First-principles data

MoSe₂Te₄W₂ (P-6m2, No. 187), neutral Se-on-Mo antisite, supercell of 36 atoms by r²SCAN+rVV10 => total spin magnetic moment of the cell 0.000 Bohr magnetons, maximum local spin moment 0.000 Bohr magnetons
Bi2S2Se (Immm), As substituting for Se, 20% As by PBEsol+D3(BJ) => total spin magnetic moment of the cell 1 Bohr magnetons, maximum local spin moment 0.289 Bohr magnetons
PtSn2Nb2S10 (Cm), sheet, 2 layers by rVV10 (remark: doubtful) => electron affinity χ 5.87 eV
BaYIn2 (P4/mmm), neutral Y-on-In antisite, 32-atom cell, from the pure elements by r²SCAN+SOC (remark: doubtful: it includes the strain energy of another functional's geometry) => energy of formation 1.57 eV
La2Zn7Ga (P-4m2), neutral Zn vacancy (site 4 of 5), 30-atom cell, from the pure elements by rev-vdW-DF2 (remark: doubtful: it includes the strain energy of another functional's geometry) => energy of formation 1.21 eV
Al₃PtTa₂ (P6₃/mmc, No. 194) by PET-OMat-S (machine-learned potential) (remark: without LO-TO splitting) => highest Γ-point phonon frequency 528 1/cm
Co₂NiSi₄Ti₂(11-20) slab (P-3m1, No. 164), film thickness 3.8 Å by r2SCAN => mean NN distance 2.198 Å, geometric slab thickness excluding atomic radii 2.010 Å, shortest interatomic distance d_min 2.152 Å
Al₂CaO₄ (P2₁/m, No. 11), Ti-for-Al substitution (site 2 of 2), site fraction 1/16 by HSE06 => energy of substitution 0.95 eV